LaZn<sub>2</sub>As<sub>2</sub>(11-20) slab in P-3m1, trigonal, t<sub>film</sub> = 8.5 Å
functional: HSE
calculated E<sub>g</sub>: 0.00 eV

Mo<sub>3</sub>Ru<sub>2</sub>Ni(11-20) slab in P-6m2, hexagonal, t<sub>film</sub> = 6.8 Å
functional: HSE
calculated E<sub>g</sub>: 0.00 eV

Ga<sub>2</sub>V<sub>2</sub>O<sub>7</sub>(010) slab in C2/m, monoclinic, t<sub>film</sub> = 4.3 Å
functional: LDA
calculated E<sub>g</sub>: 0.00 eV

ordered Ga<sub>0.5</sub>Al<sub>0.5</sub>Cl<sub>2</sub>(001) slab in P2<sub>1</sub>/c, monoclinic, t<sub>film</sub> = 4.7 Å
functional: HSE12
calculated E<sub>g</sub>: 5.72 eV

Au<sub>8</sub>Sb, (110) surface slab, approximately 13 Å thick, with Ag on the outermost Au sites
functional: HSE
calculated E<sub>g</sub>: 0.00 eV

Hf6CuZn5 in Immm
functional: r²SCAN
calculated E<sub>g</sub>: 0.00 eV

Hf<sub>3</sub>NiGe<sub>2</sub> in Pnma, orthorhombic
functional: HSEsol
calculated E<sub>g</sub>: 0.00 eV

HgPb<sub>2</sub>Br<sub>4</sub>(110) slab in C2/m, monoclinic, t<sub>film</sub> = 12.7 Å
functional: HSEsol
calculated E<sub>g</sub>: 2.50 eV

CdMn<sub>2</sub>Br<sub>6</sub> in C2/m, monoclinic
functional: N12
calculated E<sub>g</sub>: 1.23 eV

ordered Pb<sub>2</sub>CdSe<sub>2.5</sub>Te<sub>0.5</sub>(10-10) slab in P-3m1, trigonal, t<sub>film</sub> = 3.7 Å
functional: HSE
calculated E<sub>g</sub>: 1.64 eV

TlAu<sub>3</sub>O<sub>6</sub> in C2/m, monoclinic
functional: HISS
calculated E<sub>g</sub>: 3.42 eV

H<sub>3</sub>CdSI<sub>3</sub> in P1, triclinic, nanosheet, number of layers: 4
functional: HSE06+D3
calculated E<sub>g</sub>: 2.05 eV

inverse Heusler Fe<sub>2</sub>CoSi(110) slab, t<sub>film</sub> = 3.9 Å
functional: HSE
calculated E<sub>g</sub>: 0.00 eV

Ag<sub>2</sub>ZnF<sub>5</sub>(001) slab in Cmcm, orthorhombic, t<sub>film</sub> = 10.6 Å
functional: HSE
calculated E<sub>g</sub>: 0.00 eV

PtPd<sub>2</sub>Te<sub>3</sub>Se<sub>3</sub>(11-20) slab in P3m1, trigonal, t<sub>film</sub> = 7.8 Å
functional: GGA-PBEsol
calculated E<sub>g</sub>: 0.00 eV

W<sub>6</sub>Mo(100) slab in Fmmm, orthorhombic, t<sub>film</sub> = 7.9 Å
functional: HSE
calculated E<sub>g</sub>: 0.00 eV

Hf2WTiC4 in R3m
functional: HSE12s
calculated E<sub>g</sub>: 0.00 eV

CdSn<sub>4</sub>Te<sub>5</sub> in I4/mmm, tetragonal
functional: r²SCAN
calculated E<sub>g</sub>: 0.00 eV

Pb4SnS4Se in Cm
functional: OFR2
calculated E<sub>g</sub>: 0.36 eV

TaPt<sub>8</sub>(001) slab in I4/mmm, tetragonal, t<sub>film</sub> = 7.8 Å
functional: SG4
calculated E<sub>g</sub>: 0.00 eV

KCaP in P4/nmm, tetragonal
functional: PBEsol+D3(BJ)
calculated E<sub>g</sub>: 1.60 eV

Y<sub>5</sub>Sc<sub>3</sub>C<sub>2</sub>N<sub>2</sub>S<sub>4</sub> in Cm, monoclinic
functional: HSE
calculated E<sub>g</sub>: 0.00 eV

MnFeCo4Ni4 in Pmm2
functional: GGA-PBEsol
remark: doubtful
calculated E<sub>g</sub>: 0.00 eV

VGaO3 in P63/mmc, (10-10) surface, 10.9 Å film
functional: HSE
calculated E<sub>g</sub>: 2.65 eV